Calculated properties

Y3Fe8Co (space group R-3m); r²SCAN; plasma frequency 2.96 eV; rms Fermi velocity 3.43 ×10⁵ m/s; resistivity times mean free path 22.5 ×10⁻¹⁶ Ω m²; lowest plasma frequency 2.23 eV; highest plasma frequency 3.27 eV; resistivity times mean free path along best axis 19.0 ×10⁻¹⁶ Ω m²
Ga1 Pt1 Sc1 (space group Pnma); r²SCAN; plasma frequency 4.65 eV; rms Fermi velocity 5.73 ×10⁵ m/s; resistivity times mean free path 13.7 ×10⁻¹⁶ Ω m²; lowest plasma frequency 3.68 eV; highest plasma frequency 5.51 eV; resistivity times mean free path along best axis 9.66 ×10⁻¹⁶ Ω m²
Ag2 In2 Sr1 (space group I4/mmm); r²SCAN; plasma frequency 6.03 eV; rms Fermi velocity 8.71 ×10⁵ m/s; resistivity times mean free path 12.3 ×10⁻¹⁶ Ω m²; lowest plasma frequency 4.90 eV; highest plasma frequency 6.52 eV; resistivity times mean free path along best axis 10.6 ×10⁻¹⁶ Ω m²
Ag8 In2 Mg1 (space group C2/m); r²SCAN; plasma frequency 6.99 eV; rms Fermi velocity 11.5 ×10⁵ m/s; resistivity times mean free path 12.2 ×10⁻¹⁶ Ω m²; lowest plasma frequency 6.53 eV; highest plasma frequency 7.29 eV; resistivity times mean free path along best axis 11.5 ×10⁻¹⁶ Ω m²
Al2 La5 Sn1 (space group I4/mcm); r²SCAN; plasma frequency 1.74 eV; rms Fermi velocity 2.24 ×10⁵ m/s; resistivity times mean free path 39.1 ×10⁻¹⁶ Ω m²; lowest plasma frequency 1.68 eV; highest plasma frequency 1.84 eV; resistivity times mean free path along best axis 35.4 ×10⁻¹⁶ Ω m²
Sr3Pd3Zn (space group C2/m); r²SCAN; plasma frequency 2.76 eV; rms Fermi velocity 4.56 ×10⁵ m/s; resistivity times mean free path 32.3 ×10⁻¹⁶ Ω m²; lowest plasma frequency 2.49 eV; highest plasma frequency 2.99 eV; resistivity times mean free path along best axis 28.2 ×10⁻¹⁶ Ω m²
Co1 Ta1 Ti2 (space group P4/mmm); r²SCAN; plasma frequency 4.09 eV; rms Fermi velocity 3.42 ×10⁵ m/s; resistivity times mean free path 11.4 ×10⁻¹⁶ Ω m²; lowest plasma frequency 2.88 eV; highest plasma frequency 4.57 eV; resistivity times mean free path along best axis 9.26 ×10⁻¹⁶ Ω m²
Ca1 Ge2 Mn1 Pt1 (space group I-4m2); r²SCAN; plasma frequency 2.58 eV; rms Fermi velocity 3.92 ×10⁵ m/s; resistivity times mean free path 31.3 ×10⁻¹⁶ Ω m²; lowest plasma frequency 2.15 eV; highest plasma frequency 2.77 eV; resistivity times mean free path along best axis 27.4 ×10⁻¹⁶ Ω m²